Computed values

Task: estimate the r2SCAN+rVV10 result for Bi2 Ca2 Zn1 in Cmc21.
Answer: Zn 3d PDOS per atom integrated over occupied states 10, Zn 3d-band center vs. VBM (occupied states) -7.76 eV, Bi 6s PDOS per atom integrated over occupied states 1.8, Bi 6s-band center vs. VBM (occupied states) -11.11 eV, Bi 6p PDOS per atom integrated over occupied states 4.8 and Bi 6p-band center vs. VBM (occupied states) -2.36 eV